formula  functional  remark  electron injection barrier [eV]  hole injection barrier [eV]
1L-α-In2Se3 (octahedral In down) supported on Bi(0001)  r2SCAN+rVV10 with HSE06 band edges  this method failed a lab check: a barrier's change between two contacts, against spectra  -0.421  1.959